Simulation summary

Q: What does DD-PBE0 on HSE06 geometries give for a defect pair of a Mg substitutional on Al and an Y substitutional on Al in α-Al2O3 [R-3c, #167] (Q = +1, S = 1, ~C1)?
A: The net spin on all the Al atoms is -0.04 electrons, the net spin on all the Mg atoms is 0.00 electrons, the net spin on all the O atoms is 2.03 electrons and the net spin on all the Y atoms is 0.01 electrons.